DFT results

compound & space group & system & theory & remark & formation energy E_f [eV] \\
\hline
ordered Ga0.75Al0.25As & R3m & neutral gallium antisite on the aluminum site (Ga(Al)) (site 2 of 2), 48-atom cell, from the pure elements & DFT-HSE06 & doubtful: it includes the strain energy of another functional's geometry & 0.33 \\